formula; symmetry; system; method; remark; result; measured
GST124; R3m; Si_Sb (site 1 of 2), site fraction 1/8; DFT-r2SCAN; -; calculated occupied-unoccupied gap 0.000 eV; -
ordered In0.5Ga0.5N; P3m1; neutral Li_i, (0001) biaxial strain ε = +1% (indexed on the ordered crystal's axes), 36 atoms per cell, elemental reference states; DFT-PBEsol; -; formation energy E_f 0.42 eV; -
defect chalcopyrite In2HgTe4; -; Zr_In (site 1 of 2), dopant: Zr, 10%; LAK; -; "calculated widest band gap in the vicinity of the Fermi level 1.171 eV; calculated occupied-unoccupied gap 0.000 eV"; undoped In2HgTe4 (defect chalcopyrite (uncertain), I-4): band gap = 0.86 eV (298 K)
NbC; F-43m; (110) surface, 10.2 Å film; SCAN; doubtful: it includes the strain energy of another functional's geometry; surface energy 2.16 J/m²; NbC (Fm-3m): mean surface energy = 2.35 J/m²
ordered SnS1.5Se0.5; Pmn2_1; 2D sheet, layer number N = 1; DFT (LDA); -; ΔH_f -0.44 eV/atom; -
YTaO4; P21; neutral Ta-on-Y antisite, 24-atom cell, from the pure elements; DFT-r2SCAN; doubtful: it includes the strain energy of another functional's geometry; formation energy E_f 5.08 eV; -
titanium niobium nitride (Ti4NbN5); I4/m; (100) facet, slab thickness = 6.8 Å; DFT-r2SCAN; -; work function Φ 2.92 eV; -
Ni-Cu compound NiCu; P-6m2; (11-20) facet, slab thickness = 6.2 Å; DFT-PBEsol; -; "average distance from each atom to its closest neighbor 2.384 Å; film thickness t from the outermost nuclear positions 4.899 Å; smallest interatomic separation 2.327 Å"; -